[rVV10] CoSeS (P3m1): density of states within about 0.2 eV of the Fermi level = 0.745 states/eV per atom, mean Fermi velocity = 3.441 10⁵ m/s